Calculated properties

Cu2CdGeS2Te2 (Fmm2) by Hartree-Fock -> calculated minimum direct band gap 6.805 eV
Bi2Si2O7 (C2/m), +1% biaxial strain parallel to (001) by DFT (r2SCAN) -> conduction-band effective mass 0.75 m_e